Formula, Symmetry, System, Method, Result
Al2 Ba1 In2 O7, No. 176, at 4.5 GPa, r2SCAN, shear modulus (Hill average) 65.08 GPa; Young's modulus (Hill average) 171.8 GPa; elastic constant C11 241.2 GPa; elastic constant C12 125.3 GPa; elastic constant C13 103.9 GPa
As2 Cr1, No. 58, spins up-down-up-down, PBEsol, density of states within about 0.4 eV of the Fermi level 0.558 states/eV per atom; largest spin moment on one atom 1.767 μB; energy relative to the parallel start 78.23 meV per Cr atom
Ir1 Mn5, No. 38, -, PBEsol, formation energy -0.10 eV per atom
Hg1 Mg5 S4 Se2, No. 156, -, HSE06, volume 24.3 Å³ per atom
Ge2 In1 Lu1 O7, No. 12, -, MACE-MPA-0 (machine-learned potential), formation energy -2.31 eV per atom
BaLaFeTaO6, I-4, -, HSE06, net magnetic moment 0.40 μB per atom
F1 Sc1 Se1, No. 12, on the lattice of InSeF, rev-vdW-DF2, shear modulus (Hill average) 10.32 GPa; Young's modulus (Hill average) 25.84 GPa; Poisson's ratio (Hill average) 0.252
C2 Fe1 Sc1, No. 38, on the lattice of ErFeC2, HSE03, density of states within about 0.2 eV of the Fermi level 0.274 states/eV per atom; spin polarisation near the Fermi level -29.29 %; largest spin moment on one atom 2.429 μB
Ba1 Si1 Te3, No. 12, -, PET-OMat-S (machine-learned potential), formation energy -0.73 eV per atom
TaPt6Pb, Amm2, +1% biaxial strain in the (100) plane, r2SCAN, theoretical band gap 0.00 eV
Co2 Mo1 Ti3, No. 164, -, MACE-MPA-0 (machine-learned potential), lowest optical phonon at the zone centre (negative if imaginary) 96.35 cm⁻¹
C4H9NO2Se, No. 2, -, r2SCANh, theoretical band gap 4.99 eV